Within r2SCAN, a dilute Sb solute in LaMnSi2 in Cmcm (remark: it replaces Si; with a chemical potential of -0.33 eV for the replaced atom) is found to have a solution enthalpy referenced to the pure solute element of 0.04 eV.